{"formula": "tetragonal Pt3Ge", "sg": "#140", "xc": "HSE06 with spin-orbit coupling", "absolute energy offset of the nearest Weyl/Dirac point from the Fermi energy in HSE06 [eV]": 0.09, "HSE06 separation of the Weyl nodes closest to the Fermi level [Å⁻¹]": 0.00, "log10 of the conduction electron concentration in cm⁻³ at 300 K (HSE06)": 20.32, "smallest band gap on a k-space sphere around the Weyl or Dirac node closest to the Fermi level (HSE06) [eV]": 0.072, "distance between the Fermi level and the nearest Dirac point by HSE06 [eV]": 0.09}
{"formula": "hexagonal Ba3ScTe5", "sg": "#193", "xc": "HSE06 with spin-orbit coupling", "absolute energy offset of the nearest Weyl/Dirac point from the Fermi energy in HSE06 [eV]": 1.39, "HSE06 separation of the Weyl nodes closest to the Fermi level [Å⁻¹]": 0.00, "log10 of the conduction electron concentration in cm⁻³ at 300 K (HSE06)": 21.2, "smallest band gap on a k-space sphere around the Weyl or Dirac node closest to the Fermi level (HSE06) [eV]": 0.083, "distance between the Fermi level and the nearest Dirac point by HSE06 [eV]": 1.39}